DFT results

Ag<sub>5</sub>Cu<sub>2</sub> (C2/m), neutral missing copper atom, 35-atom supercell, Cu-rich conditions by r2SCAN -> E<sub>form</sub> 0.5 eV
La<sub>3</sub>Se<sub>4</sub> (I-43d), phosphorus-on-selenium substitution, with 6.25% phosphorus by LDA -> mean density of states in a window of roughly ±0.4 eV centred on E<sub>F</sub> 0.644 states/eV per atom
Ag3TiF7 (R3m), Sb substituting for Ti, 1 in 4 by HSE06 (remark: doubtful: it includes the strain energy of another functional's geometry) -> ΔE<sub>sub</sub> 7.0 eV
AlNbO<sub>4</sub> (C2/c) by r2SCAN -> hole effective mass (harmonic mean over directions) 1.147 mₑ, Voigt–Reuss–Hill shear modulus 91.21 GPa, Hill-averaged Young's modulus 241.6 GPa, Poisson's ratio (Voigt–Reuss–Hill average) 0.324, polycrystalline longitudinal sound velocity 8.073 km s⁻¹, polycrystalline transverse sound velocity 4.116 km s⁻¹